{"compound": "Pd13Te3", "space_group": "Fd-3m", "method": "DFT-LDA", "D(E) averaged from about 0.4 eV below to about 0.4 eV above E_F [states/eV per atom]": 0.636}
{"compound": "hexagonal Pu2Ir3Rh3B4", "space_group": "P6/mmm, #191", "system": "Zr replacing Pu (next to 6 B, 2 Pu and 12 Rh), substituted fraction x = 1/4", "method": "BEEF-vdW", "D(E) averaged from about 0.4 eV below to about 0.4 eV above E_F [states/eV per atom]": 0.945, "spin polarization P close to the Fermi level [%]": 61.13, "total spin moment per cell [μ_B]": 15.36, "largest on-site spin moment [μ_B]": 5.086}
{"compound": "cubic TaCo4Ag", "space_group": "F-43m, #216", "system": "neutral Ag on the Ta site, cell size N_atoms = 24", "method": "N12", "D(E) averaged from about 0.4 eV below to about 0.4 eV above E_F [states/eV per atom]": 1.346, "spin polarization P close to the Fermi level [%]": -53.38, "total spin moment per cell [μ_B]": 17.75, "largest on-site spin moment [μ_B]": 1.246}
{"compound": "trigonal Pt5Se9Te", "space_group": "P3m1, #156", "system": "neutral vacancy on the Se sublattice (site 7 of 9), cell size N_atoms = 45", "method": "HSE12s", "D(E) averaged from about 0.4 eV below to about 0.4 eV above E_F [states/eV per atom]": 0.197}
{"compound": "trigonal Nb3V2CN4", "space_group": "P3m1, #156", "method": "DFT (PBEsol)", "D(E) averaged from about 0.4 eV below to about 0.4 eV above E_F [states/eV per atom]": 0.393}
{"compound": "rhombohedral Be17Ta2", "space_group": "R-3m, #166", "system": "neutral Be on the Ta site, cell size N_atoms = 38", "method": "HISS", "D(E) averaged from about 0.4 eV below to about 0.4 eV above E_F [states/eV per atom]": 0.118}
{"compound": "hexagonal BaPtCu", "space_group": "P-6m2, #187", "system": "Au replacing Pt, substituted fraction x = 1/8", "method": "optB88-vdW", "D(E) averaged from about 0.4 eV below to about 0.4 eV above E_F [states/eV per atom]": 0.413}
{"compound": "orthorhombic Ti4SiN2", "space_group": "Cmcm, #63", "system": "C replacing N, substituted fraction x = 1/12", "method": "HSE06 hybrid DFT", "D(E) averaged from about 0.4 eV below to about 0.4 eV above E_F [states/eV per atom]": 0.364}
{"compound": "monoclinic Pt5PdSe12", "space_group": "C2/m, #12", "system": "As replacing Se (site 4 of 4), substituted fraction x = 1/24", "method": "rVV10", "D(E) averaged from about 0.4 eV below to about 0.4 eV above E_F [states/eV per atom]": 0.267}
{"compound": "HfTiNbMn3", "space_group": "I4/mmm", "method": "r2SCAN meta-GGA", "remark": "doubtful", "D(E) averaged from about 0.4 eV below to about 0.4 eV above E_F [states/eV per atom]": 0.704, "spin polarization P close to the Fermi level [%]": -43.41, "largest on-site spin moment [μ_B]": 2.906, "E_mix (ref. Ti2NbMn3 and Hf2NbMn3, both P4/mmm) [meV per atom]": -14.46}
{"compound": "CrNi3", "space_group": "P63/mmc", "system": "neutral Ni-on-Cr antisite, 24-atom cell", "method": "r2SCAN meta-GGA", "D(E) averaged from about 0.4 eV below to about 0.4 eV above E_F [states/eV per atom]": 1.366, "spin polarization P close to the Fermi level [%]": -37.90, "total spin moment per cell [μ_B]": 2.668, "largest on-site spin moment [μ_B]": 2.686}
{"compound": "rhombohedral silver indium selenide", "space_group": "R-3m, #166", "system": "Sc replacing Ag, 25% Sc-doped", "method": "r2SCAN meta-GGA", "D(E) averaged from about 0.4 eV below to about 0.4 eV above E_F [states/eV per atom]": 0.221}